Calculated properties

With PET-OMat-S (machine-learned potential), we obtain for WZrO4 in Cmmm, orthorhombic a mean atomic volume of 12.7 Å³/atom.